trigonal CaMg8Y3 (P3m1), substitutional Ti impurity at the Y site (next to 3 Ca, 12 Mg and 1 Y), 1 in every 9 substituted; r2SCAN+D3(BJ)-ATM; average DOS within approximately ±0.4 eV of the Fermi level: 0.860 states/eV per atom; spin polarization P close to the Fermi level: 2.23 %; maximum local spin moment: 2.141 μ_B
cubic Mn3SnN (Pm-3m), substitutional S impurity at the N site, 1 in every 7 substituted; AM05; average DOS within approximately ±0.4 eV of the Fermi level: 1.005 states/eV per atom; spin polarization P close to the Fermi level: -17.30 %; total magnetic moment per cell: 17.71 μ_B; maximum local spin moment: 0.945 μ_B
orthorhombic Nb5Cr (Cmmm), substitutional Zr impurity at the Nb site (site 2 of 3), with 10% zirconium; HSE06; average DOS within approximately ±0.4 eV of the Fermi level: 0.962 states/eV per atom
tetragonal Ag3Cu (P4/nmm), substitutional Au impurity at the Cu site, with 25% gold; PBEsol; average DOS within approximately ±0.4 eV of the Fermi level: 0.279 states/eV per atom
trigonal Ba3Ti2InO9 (P-3m1), neutral Ti vacancy defect, 30-atom host supercell; MS0; average DOS within approximately ±0.4 eV of the Fermi level: 0.362 states/eV per atom; spin polarization P close to the Fermi level: 1.88 %; total magnetic moment per cell: 4.628 μ_B; maximum local spin moment: 0.855 μ_B
tetragonal CoRu3Ni2Ga6 (I4mm); TM; average DOS within approximately ±0.4 eV of the Fermi level: 0.455 states/eV per atom
monoclinic ordered Zr0.25Ti1.75C (Pm), neutral C vacancy defect (site 2 of 3), 36-atom host supercell; r2SCAN+D3(BJ)-ATM; average DOS within approximately ±0.4 eV of the Fermi level: 0.675 states/eV per atom
rhombohedral ReAgF6 (R-3), neutral F self-interstitial, 32-atom host supercell; HSE06; average DOS within approximately ±0.4 eV of the Fermi level: 0.057 states/eV per atom; spin polarization P close to the Fermi level: 98.61 %; total magnetic moment per cell: 7 μ_B; maximum local spin moment: 1.140 μ_B
monoclinic TiSn2TaSe8 (P2/m); rev-vdW-DF2; average DOS within approximately ±0.4 eV of the Fermi level: 0.388 states/eV per atom
Nb2Pt (C2/m); optPBE-vdW; average DOS within approximately ±0.4 eV of the Fermi level: 0.797 states/eV per atom
Pd5SnTe2, neutral Pd vacancy defect (10-fold site) in a sheet, 32-atom host supercell; PBEsol; average DOS within approximately ±0.4 eV of the Fermi level: 0.441 states/eV per atom
trigonal HfZrSbAs (P-3m1), substitutional P impurity at the As site (next to 6 Zr), 1 in every 8 substituted; HSE06; average DOS within approximately ±0.4 eV of the Fermi level: 0.229 states/eV per atom
orthorhombic Ti3VC3 (Cmcm); HSEsol; average DOS within approximately ±0.4 eV of the Fermi level: 0.305 states/eV per atom
Cu2PdSn (Pmn21); r2SCAN; average DOS within approximately ±0.4 eV of the Fermi level: 0.338 states/eV per atom
tetragonal MoNiAu2 (P4mm), substitutional Cu impurity at the Au site (next to 8 Au and 4 Mo), 1 in every 16 substituted; TM (remark: doubtful: the cells may differ in a second way, such as a distortion that only some of them made, so their differences needn't come from the stated change); average DOS within approximately ±0.4 eV of the Fermi level: 0.652 states/eV per atom
orthorhombic NiO2F (C222_1), neutral O self-interstitial, 32-atom host supercell; PBEsol (remark: doubtful); average DOS within approximately ±0.4 eV of the Fermi level: 0.394 states/eV per atom; spin polarization P close to the Fermi level: -0.51 %; total magnetic moment per cell: 0.420 μ_B; maximum local spin moment: 0.812 μ_B
monoclinic Hf2Ni3Cu4 (C2/m); PBEsol; average DOS within approximately ±0.4 eV of the Fermi level: 0.529 states/eV per atom
orthorhombic Sc3Se (Pnma); SCAN+rVV10; average DOS within approximately ±0.4 eV of the Fermi level: 0.931 states/eV per atom
monoclinic AcMnOTe2 (C2/m); PBEsol (remark: not the ground state); average DOS within approximately ±0.4 eV of the Fermi level: 0.352 states/eV per atom; spin polarization P close to the Fermi level: 33.38 %; maximum local spin moment: 3.693 μ_B
rhombohedral Bi3Se4 (R-3m), substitutional Ge impurity at the Bi site (site 2 of 2), 1 in every 12 substituted; rVV10 (remark: doubtful); average DOS within approximately ±0.4 eV of the Fermi level: 0.368 states/eV per atom
hexagonal TaNi6Zn (P-6m2), substitutional Au impurity at the Zn site, 1 in every 6 substituted; PBEsol; average DOS within approximately ±0.4 eV of the Fermi level: 0.842 states/eV per atom
hexagonal Hf4AuGeN2 (P-6m2), substitutional As impurity at the Au site, 1 in every 4 substituted; PBEsol; average DOS within approximately ±0.4 eV of the Fermi level: 0.388 states/eV per atom
tetragonal Sr2PdAg3Ga4 (P-4m2); MS0; average DOS within approximately ±0.4 eV of the Fermi level: 0.475 states/eV per atom
tetragonal Mn2Pt9Sn (P4/mmm), substitutional vanadium impurity at the Mn site, 1 in every 4 substituted; r2SCAN+rVV10; average DOS within approximately ±0.4 eV of the Fermi level: 0.635 states/eV per atom; spin polarization P close to the Fermi level: 19.74 %; total magnetic moment per cell: 15.71 μ_B; maximum local spin moment: 4.208 μ_B